DFT results

GGA-PBEsol run on δ′-NbN (P6₃/mmc, hexagonal) finished: unit-cell parameter a = 2.957 Å, c-axis lattice parameter = 5.506 Å, D_calc = 8.515 g/cm3, mean nearest-neighbour distance = 2.193 Å; vs observed: a = 2.968, c = 5.535 Å (δ', anti-NiAs type, nominal formula, NbNx); NbN (δ, cubic, Fm-3m): density = 8.3 g/cm³
GGA-PBE run on iron cobalt boride (Fe₃CoB₂) (Fmm2, orthorhombic), +1.6% [010] uniaxial strain finished: mean atomic volume = 9.0 A^3/atom
GGA-PBE run on Sc3InN4 (C2/m), at 4.5 GPa finished: static k value = 44.7
GGA-PBEsol run on ordered In₀.₂₅Ga₀.₇₅N (P3m1, trigonal), (0001) in-plane biaxial strain of +0.5% finished: total energy per atom referenced to zero strain = 0.606 meV per atom, ⟨σ_∥⟩ (tension positive) = 1.739 GPa
SevenNet-0 (machine-learned potential) run on Cu3TeS3Cl (R3m), +0.8% biaxial strain in the (0001) plane finished: lowest zone-center optical phonon frequency (negative if imaginary) = 40.27 cm⁻¹
GGA-PBE run on scandium yttrium aluminum nitride (ScYAl₂N₄) (Pm, monoclinic), lattice fixed to that of ScInAl₂N₄ finished: mean nearest-neighbour distance = 1.944 Å, mean distance d_avg of the 4 nearest atoms from the Y site = 2.176 Å
GGA-PBEsol run on Ge2SSe, sheet, +1% uniaxial strain along a shortest lattice vector finished: lowest zone-center optical phonon frequency (negative if imaginary) = 70.20 cm⁻¹
GGA-PBEsol run on Nb2CN (P3m1), +3% biaxial strain in the (0001) plane finished: perpendicular strain ε_⊥ along the (0001) normal = -4.843 %